Calculated properties

At the r2SCAN+rVV10 level, Ni3CsS4 (P6/mmm) (remark: the magnetic order is undecided) shows a largest atomic moment of 0.23 μB, a magnetisation of 0.06 T, a size of the spin polarisation at Fermi level of 94 % and a lead of parallel spins over the best other order of 1 meV per magnetic atom.

At the r²SCAN level, TiEuNaO4 (Cmcm) shows a largest atomic moment of 5.93 μB, a magnetisation of 0.69 T and a lead of parallel spins over the best other order of 2 meV per magnetic atom.